Simulation summary

Calculations on cyclo[C(CH(CH<sub>3</sub>)<sub>2</sub>)CH(O)CHC(CH<sub>2</sub>)CHCH]_ad + O_ad → cyclo[C(C(CH<sub>3</sub>)<sub>2</sub>)CH(O)CHC(CH<sub>2</sub>)CHCH]_ad + OH_ad on the (0001) surface of Ru with r2SCAN+rVV10//rev-vdW-DF2 (remark: not checked against measurements) yield a reaction energy (each species adsorbed separately) of 0.71 eV.
Calculations on the reaction Si-H* + SiHCl3 → Si-SiHCl2* + HCl on Si(100)-2×1:H, with a single H on every dimer atom (1.18 nm² cell) with optB88-vdW//r2SCAN+rVV10 (remark: not checked against measurements) yield a reaction energy (from the separated reactants to the adsorbed products) of 0.29 eV, a reaction energy (from the separated reactants to the separated products) of 0.46 eV and a desorption energy of the gaseous product of 0.18 eV.